DFT results

r²SCAN ΔSCF on r²SCAN+rVV10 geometries gives a Cl atom (bonded to Si, and to Mo of the surface) of intact adsorbed SiMe3Cl on bare Mo(110) (coverage 0.89 per nm²) (remark: not checked against measurements; at best metastable, as a reacted form is lower) a core-level Cl 2p3/2 binding-energy shift (relative to Cl bonded to Si in gaseous SiMe3Cl, after adding the adsorbate-free surface's work function) of -0.59 eV, an initial-state part of the Cl 2p3/2 shift (relative to Cl bonded to Si in gaseous SiMe3Cl, after adding the adsorbate-free surface's work function) of 1.96 eV and a final-state (screening) part of the Cl 2p3/2 shift (relative to Cl bonded to Si in gaseous SiMe3Cl, after adding the adsorbate-free surface's work function) of -2.55 eV.

DFT-PBEsol gives the band of the antisymmetric deformation of CH3 bonded to N (the lower in wavenumber of 2 such; 3 modes per cell) at the reacting site after the step Ge-H* + Hf(NEtMe)4 → Ge-Hf(NEtMe)3* + HNEtMe on H–Ge(100)(2×1) with one Ge–H bond per dimer atom (simulation cell of 1.3 nm²) (remark: not checked against measurements; the product may have lower forms) an IIR per cell (E ⊥ surface) of 14 km/mol.

r²SCAN+rVV10//rev-vdW-DF2 gives the reaction chain-C6* → 2 CCC* on Si-terminated TaSi2(10-12) (chain-C6: a chain of bare carbon atoms) (remark: not checked against measurements; the surface itself rearranges) a surface reaction energy ΔE, each adsorbate in its own cell of -0.43 eV.

RPBE predicts that sulfur substituting for silicon at the Σ5 (310)[001] symmetric tilt grain boundary in fluorite CoSi2 (one impurity atom per 0.89 nm²) (remark: not checked against measurements; the host has moments that may be an artifact; the fracture surfaces are metastable) has an effect of solute on work of separation, per solute atom, Rice-Wang (positive = cohesion-enhancing, negative = embrittling), ground-state solute site on either fracture surface of -1.18 eV.

r²SCAN on HSE06 geometries gives Ni(In) in cubic In2O3 (charge 0, spin 1/2, on the In site with 6 O at a mean 2.18 Å, about Ci symmetry, nucleus: Ni with 6 O at 1.96 to 2.18 Å, part of the defect and with the most spin) (remark: transition-metal guests' couplings missed their lab check; much of the isotropic part may be the PAW potential's error; the orbital term is left out, and may be large) a ⁶¹Ni isotropic hyperfine coupling constant a_iso of 35.0 MHz.

ωB97M-V/C-PCM//B3LYP-D4 gives the aqueous cleavage of the Si-N bond of Si(NH2)3-N(SiH3)2 (a cluster model of silicon nitride) by NH2OH (by its O) (associative attack at 1 molar etchant, with 3 more water molecules included explicitly) (remark: this method missed its lab check; the change with temperature is unreliable; ωB97M-V's Si-N barriers are far below those from measured etch rates) a log10 of the per-bond transition state theory rate in s⁻¹ at 80 °C in 1 M etchant of -1.4.

RPBE//rev-vdW-DF2 predicts that the MoSi2(112) surface reaction cyclo[CH(SiI2)CHCHCHCH]* → cyclo[CH(SiI)CHCHCHCH]* + I* (tetragonal crystal structure, silicon termination) (remark: the surface itself rearranges) has a barrier height from the adsorbed reactant to the transition state of 0.44 eV.

r²SCAN + Boltzmann transport with a constant mean free path gives Sc2Ni2Sn (P4/mbm) (r2SCAN structure) (remark: not checked against measurements) a three-axis average of the transverse orbital MR at a field-mean free path product of 100 T nm of 1.0 %, a three-axis average of the transverse orbital MR at a field-mean free path product of 1000 T nm of 30 %, a longitudinal orbital MR (three-axis average, field × mean free path = 100 T nm) of 0.37 % and a longitudinal orbital MR (three-axis average, field × mean free path = 1000 T nm) of 6.5 %.

harmonic transition-state theory on optB88-vdW//rev-vdW-DF2 gives scission of surface-bound SiCl2N(CH3)2 into surface-bound N(CH3)2 and SiCl2 on the Co/Si termination of CoSi(100) (remark: the same calculation in rev-vdW-DF2 missed its lab check on barriers) a log10(k1/s⁻¹), forward step, T = 200 °C of 5.0, a log10(k1/s⁻¹), forward step, T = 300 °C of 6.6, a log10(k1/s⁻¹), forward step, T = 400 °C of 7.6 and a log10 of the backward rate constant in site⁻¹ s⁻¹ at 300 °C and unit coverages of 10.7.

r²SCAN+rVV10 predicts that monoclinic (P21/c) ZrO2 with La on 3.12% of the cation sites, Y on 3.12% of the cation sites and compensating vacancies on 1.56% of the O sites (stress-free, one quasi-random Zr30LaYO63 cell) has a Bader charge of La (average) of 2.13 e, a Bader charge of Zr (average) of 2.68 e, a Bader charge of Y (average) of 2.24 e and a Bader charge of O (average) of -1.34 e.

DFT-PBEsol gives Si-vacancy-assisted migration of Si-site Sn in diamond cubic Si (path: the lowest for long-range travel, charge -1) a barrier height for migration of 1.15 eV.

rev-vdW-DF2 gives an ordered monolayer of the carboxylic acid C5H10O2 (R-COOH → RCOO* + H*, R = butyl, H* on a surface anion) on bare Cu2O(111) surface (areal density 4.84 nm⁻², 3-molecule supercell) (remark: this kind of calculation missed its lab check; a non-stoichiometric surface may be more stable; not every molecule is bonded to the surface; protons moved, so the layer isn't quite the equation's product; includes a rearrangement of the surface) a SAM thickness (uncoated surface's top atom to molecules' top atom, H atoms excluded) of 7.0 Å.

PBE0-D3(BJ)//ωB97X-D3(BJ) gives the gas-phase dissociative ionization e⁻ + RhCp(CO)(SMe2) → RhCp(SMe2) + CO⁺ + 2 e⁻ (remark: not checked against measurements; a ground state's spin is unsure) a thermodynamic threshold energy at 0 K of 16.43 eV.

PBE0-D3(BJ) on r²SCAN+rVV10 geometries gives one He atom in amorphous-phase Ga2O3 (single-cell bottleneck in a ring containing 5 gallium and 5 oxygen atoms, center-to-nearest-atom distance 1.43 Å in the pristine glass, closest approach 2.12 Å between He and O) (remark: not checked against measurements; a learned potential made the glass; bonds of the glass change) a permeation activation energy EP (maximum along the most favorable pathway through the glass, measured from the free gas) of 1.48 eV and an activation energy for diffusion, from the most stable site to the top of the easiest path through the glass of 1.47 eV.

one-shot HSE06 on r²SCAN+rVV10 orbitals and geometries gives a freestanding HfO2 membrane with (101) faces and 10 cation layers, derived from the tetragonal P42/nmc polymorph (Miller indices referred to a 3.6 × 3.6 × 5.2 Å cell, clean surface) (remark: not checked against measurements) a specific surface energy (mean of both faces) of 1.20 J m⁻², an excess energy over the monoclinic bulk crystal (space group P21/c) of 322.4 meV per cation and an energy of the parent bulk crystal relative to the bulk monoclinic (P21/c) phase of 155.5 meV per cation.

r²SCAN + Landauer transport gives Zn on the Al site at the Σ3 (112)[1-10] symmetric tilt grain boundary of CsCl-type RuAl (2.29 solute atoms/nm²) (remark: this method missed its lab check on pure metals' clean boundaries; may not be converged) a solute-induced increase in specific grain boundary resistance of 0.039 fΩ m², a resistance–area product (RA) of 0.694 fΩ m², a mean electron reflection probability of 48.7 % and a Landauer G/A of 0.7019 ×10¹⁵ S/m².

r²SCAN + SOC gives costibite (CoSbS) (r²SCAN geometry, a < b < c setting) (remark: its Fermi surface is small, so slight doping could change this greatly; it has a gap, or nearly one, in some functional, so may be no metal) a mean Fermi velocity vF of 1.76 ×10⁵ m/s.

r²SCAN-D4//ωB97M-V gives the gas-phase reaction Ni(EtCp)2 → NiH(EtCp) + cyclo[C(CHCH3)CHCHCHCH] (remark: the same calculation in ωB97M-V missed its lab check on main-group barriers; the saddle lies below the separated products; a bond opens before this saddle, over an unknown barrier) an enthalpy barrier at 298 K for one step of 197.2 kJ/mol.

DFT-r2SCAN predicts that a Ge dangling bond (backed by three O) with added F near the interface of nitrided GeO2 on Ge(001) (in the amorphous GeO2, 5.1 Å away from interface 1) (remark: one site in one model; the defect moves or rebonds away from this site; the site was built around H, so may be tight; a lower structure may be missing; not checked against measurements) has an E_bind (isolated F atom reference, EF = E_VBM(Ge), > 0 if bound) of 5.25 eV and a BE relative to gas-phase atomic F (EF = (EC + EV)/2 of Ge, positive = favorable binding) of 5.38 eV.

ωB97M-V/C-PCM//B3LYP-D4 gives the oxidation of the Ge–Ge bond in the germanium cluster model GeHF2–GeH3 by HO2⁻ in aqueous solution (multistep oxidation in 1 M etchant with 3 extra explicit solvent waters) (remark: this method missed its lab check; the change with temperature is unreliable; probably too high, as this functional overestimates saddles with a long O-O bond; ωB97M-V's barriers for Ge and SiGe are far above those from measured etch rates) a log10 of the per-bond transition state theory rate in s⁻¹ at 80 °C in 1 M etchant of -2.0.

DFT-r2SCAN gives B bound to the Cu vacancy in CuAl2 (I4/mcm, #140) (B coordination: 2 Cu + 8 Al, incl. E_f(V_Cu) vs. elemental Cu, B source: B2H6, H2 released) (remark: not checked against measurements) an E_sol (no ZPE) of 1.74 eV and a heat of solution with zero-point correction of 1.35 eV.

r²SCAN+rVV10//rev-vdW-DF2 predicts that Al(CH3)F2 adsorbed on the Al/Co termination of CoAl(110) (remark: the same calculation in rev-vdW-DF2 missed its lab check on binding energies; some starts fell apart, so it may be short-lived; the slab's lower magnetic state isn't used) has a Gibbs adsorption energy within the harmonic approximation at 200 °C and 10 Pa of -0.52 eV, a Gibbs adsorption energy within the harmonic approximation at 300 °C and 10 Pa of -0.25 eV and a Gibbs adsorption energy within the harmonic approximation at 400 °C and 10 Pa of 0.01 eV.

DFT-PBEsol predicts that the Σ9 [1-10] (111)/(-1-15) ATGB in fcc Cu (remark: the same calculation in r2SCAN missed its lab check; a lower structure may exist; may depend on the cell's size) has a GBE (grain boundary energy) of 0.754 J m⁻².

transition-state theory on optB88-vdW//r²SCAN+rVV10 predicts that the reaction O-H* + Hf(NMe2)4 → O-Hf(NMe2)3* + HNMe2 (Hf(NMe2)4 = tetrakis(dimethylamido)hafnium) at a full inhibitor layer of benzotriazole (bound by benzotriazole + OH* → C6H4N3* + H2O; 2.1 per nm²), less one molecule per cell, on amorphous SiO2 with 4.1 OH per nm² (1.45 nm² cell, gas at 10 Pa) (remark: not checked against measurements; one patch of a glass that a learned potential made; the reference layer relaxed to a lower form; the slab has a lower form; with estimated vibrations) has a log k (base 10, k in s⁻¹) for the surface reaction from the adsorbed state at 250 °C of 9.2.

ωB97M-V//ωB97X-D3(BJ) gives gaseous AuCl(PH3) (name: chloro(phosphine)gold) (remark: the ion may have a lower form) a weight of H-centered 1s orbitals in the relaxed anion's excess-electron orbital of 28 %, a weight of Au-centered 6s orbitals in the relaxed anion's excess-electron orbital of 22 %, a weight of P-centered 3p orbitals in the relaxed anion's excess-electron orbital of 21 %, a weight of P-centered 3s orbitals in the relaxed anion's excess-electron orbital of 7 %, a weight of Cl-centered 3p orbitals in the relaxed anion's excess-electron orbital of 7 % and a residual weight of the relaxed anion's extra-electron orbital after projecting out the occupied free-atom shells of 13 %.

LAK on r²SCAN geometries gives an In atom (neighbours O at 2.04, 2.09, 2.12, 2.14 and 2.31 Å; nearest metal Zn at 2.92 Å; 4.61 Å from the defect) at an O vacancy (charge +1; the missing O was bonded to 2 Ga and 1 Zn; nearest metals Ga at 1.7 Å, Ga at 2.2 Å, Ga at 3.1 Å, Zn at 3.3 Å and Zn at 3.4 Å) in amorphous In-Ga-Zn-O (In:Ga:Zn = 1:1:2) (remark: a learned potential made the glass; this form is never the stable one in HSE06) a site-projected s spin magnetisation (PAW sphere) of 0.005 electrons, a p contribution to the atom's net spin in its projector augmented-wave (PAW) sphere of 0.002 electrons and a nd↑ − nd↓ in the atom's PAW sphere of 0.001 electrons.

ωB97M-V//PBE0-D3(BJ) predicts that the gas-phase reaction AlMeCl2 + H2O → AlMeCl(OH) + HCl (remark: not checked against measurements) has a reaction enthalpy change, ΔH_rxn (298 K) of 17.9 kJ/mol, a ΔG (298 K, 1 bar) of 18 kJ/mol, a ΔG (500 K, 1 bar) of 18 kJ/mol and a ΔG (700 K, 1 bar) of 17 kJ/mol.

DFT-HSE06 predicts that MoPt2Si3 (Pmc21, #26) (r2SCAN-optimized geometry with lattice parameters a < c < b) has a Sharvin conductance per unit area through the (001) plane of 0.341 ×10¹⁵ S/m², a Sharvin conductance per unit area through the (100) plane of 0.313 ×10¹⁵ S/m², a Sharvin conductance per unit area through the (010) plane of 0.182 ×10¹⁵ S/m², a Sharvin conductance per unit area through the (110) plane of 0.299 ×10¹⁵ S/m², a Sharvin conductance per unit area through the (101) plane of 0.354 ×10¹⁵ S/m² and a Sharvin conductance per unit area through the (011) plane of 0.304 ×10¹⁵ S/m².

r²SCAN+rVV10 predicts that SiH3Cl on the hydroxylated (-111) facet of monoclinic-phase ZrO2 bearing 4.5 bridging OH nm⁻² (undissociated, 0.75 molecules/nm²) (remark: a bond of the surface opens) has an energy cost of deforming the surface to its adsorbed geometry of 1.29 eV, an adsorbate contribution to the deformation energy of 2.49 eV, an adsorbate-surface interaction energy E_int at the adsorbed geometry of -5.39 eV, a non-local van der Waals contribution to the adsorption energy of -0.35 eV, a ΔZPE_ads of 0.08 eV and a maximum harmonic frequency of the adsorbate of 2123 1/cm.

rev-vdW-DF2 on r²SCAN+rVV10 geometries predicts that one Sn atom on free-standing monolayer h-BN with a six-atom hole (one ring) (remark: not checked against measurements; leaving the opening costs more) has a permeation barrier across the sheet, referenced to the landing site of 0.03 eV.

scalar-relativistic r²SCAN predicts that the isolated neutral Rh–Ta diatomic system (lowest electronic state found, head-on collision, vs. center-of-mass energy) (remark: not checked against measurements; lacks spin-orbit coupling, which matters here) has a distance of closest approach r0 at E = 1 eV of 1.666 Å, a distance of closest approach r0 at E = 3 eV of 1.623 Å, a distance of closest approach r0 at E = 10 eV of 1.520 Å, a distance of closest approach r0 at E = 30 eV of 1.367 Å and a distance of closest approach r0 at E = 100 eV of 1.152 Å.

LAK on r²SCAN geometries gives an In atom (with a share of the trapped electrons; neighbours O at 2.11, 2.21, 2.24 and 2.25 Å; nearest metal Zn at 2.58 Å; 1.52 Å from the defect) at an O vacancy (charge 0; the missing O was bonded to 1 In, 1 Ga and 1 Zn; nearest metals In at 1.5 Å, Zn at 1.7 Å, Ga at 2.7 Å, Zn at 2.9 Å and Zn at 3.5 Å) in amorphous InGaZnO4 of low density (4.75 g/cm³) (remark: such values missed their lab check, which had only other elements; a learned potential made the glass; includes a lasting rearrangement of the glass) a ¹¹⁵In NMR quadrupolar coupling parameter C_Q of -239 MHz and an electric-field-gradient (EFG) asymmetry η of 0.57.